DFT results

According to r²SCAN+U, K₁₄Ni₈Sn₉O₃₂ (P1) has a largest atomic magnetic moment of 1.71 μ_B, a saturation magnetization of 0.00 T and an energy gain of the FM state over the most stable alternative spin configuration of -1 meV per magnetic atom.
At the r²SCAN+U level, ZnMo₂O₄ (C2/c) shows a largest atomic magnetic moment of 1.68 μ_B, a saturation magnetization of 0.00 T and an energy gain of the FM state over the most stable alternative spin configuration of -201.1 meV per magnetic atom.
At the r2SCAN level, MnAu₅In (Cm) shows a largest atomic magnetic moment of 4.26 μ_B, a saturation magnetization of 0.41 T, a magnitude of the spin polarisation P at the Fermi energy of 5 % and an energy gain of the FM state over the most stable alternative spin configuration of 9 meV per magnetic atom.
At the r2SCAN level, BaCo₂Ge₂ (I4/mmm) shows a largest atomic magnetic moment of 1.30 μ_B, a saturation magnetization of 0.00 T, a magnitude of the spin polarisation P at the Fermi energy of 0.00 % and an energy gain of the FM state over the most stable alternative spin configuration of -26 meV per magnetic atom.
At the r²SCAN+rVV10 level, CCPS (P2₁/c) (remark: the magnetic order is undecided) shows a largest atomic magnetic moment of 2.76 μ_B, a saturation magnetization of 0.00 T and an energy gain of the FM state over the most stable alternative spin configuration of 0.0 meV per magnetic atom.
At the r2SCAN level, BaRuO₄ (I4₁/a) shows a largest atomic magnetic moment of 0.80 μ_B, a saturation magnetization of 0.00 T and an energy gain of the FM state over the most stable alternative spin configuration of -6 meV per magnetic atom.
According to r2SCAN, Sn2Ir3O10 (Cmmm) (remark: the magnetic order is undecided) has a largest atomic magnetic moment of 0.17 μ_B, a saturation magnetization of 0.00 T, a magnitude of the spin polarisation P at the Fermi energy of 0.00 % and an energy gain of the FM state over the most stable alternative spin configuration of -1 meV per magnetic atom.
According to r²SCAN+U, Ti₄O₅ (I4/m) has a largest atomic magnetic moment of 0.88 μ_B, a saturation magnetization of 0.00 T and an energy gain of the FM state over the most stable alternative spin configuration of -221 meV per magnetic atom.
At the r2SCAN level, Ag₈MnGa₇O₈S₈ (P1) (remark: the magnetic order is undecided) shows a largest atomic magnetic moment of 3.32 μ_B, a saturation magnetization of 0.08 T and an energy gain of the FM state over the most stable alternative spin configuration of 0.0 meV per magnetic atom.
At the r²SCAN+rVV10 level, LiCr₄Rh(CO)₂₀(C₂HNF₂)₃(CN)F₂ (P1) (remark: the magnetic order is undecided) shows a largest atomic magnetic moment of 1.95 μ_B, a saturation magnetization of 0.04 T and an energy gain of the FM state over the most stable alternative spin configuration of 0.0 meV per magnetic atom.
According to HSE06, Gd₇AlTaV₇O₃₂ (Fmm2) (remark: the magnetic order is undecided) has a largest atomic magnetic moment of 6.88 μ_B, a saturation magnetization of 0.13 T and an energy gain of the FM state over the most stable alternative spin configuration of -1 meV per magnetic atom.
According to r2SCAN, Zr₂MnAl₃ (P6₃/mmc) has a largest atomic magnetic moment of 3.49 μ_B, a saturation magnetization of 0.00 T, a magnitude of the spin polarisation P at the Fermi energy of 0.00 % and an energy gain of the FM state over the most stable alternative spin configuration of -90.7 meV per magnetic atom.
According to r²SCAN+U, GdAg₇Mn₇InF₄₈ (P1) (remark: the magnetic order is undecided) has a largest atomic magnetic moment of 6.83 μ_B, a saturation magnetization of 0.29 T and an energy gain of the FM state over the most stable alternative spin configuration of -11 meV per magnetic atom.
According to HSE06, Ni₅RuAl₃Te (P4/nmm) has a largest atomic magnetic moment of 0.75 μ_B and a saturation magnetization of 0.05 T.
At the r2SCAN level, TiTa₂O₆ (P4₂/mnm) shows a largest atomic magnetic moment of 0.90 μ_B, a saturation magnetization of 0.00 T, a magnitude of the spin polarisation P at the Fermi energy of 0.00 % and an energy gain of the FM state over the most stable alternative spin configuration of -33 meV per magnetic atom.
According to r2SCAN, La₃NdNi₄ (P3m1) (remark: 4f moments left out) has a largest atomic magnetic moment of 0.18 μ_B, a saturation magnetization of 0.01 T, a magnitude of the spin polarisation P at the Fermi energy of 7 % and an energy gain of the FM state over the most stable alternative spin configuration of 8 meV per magnetic atom.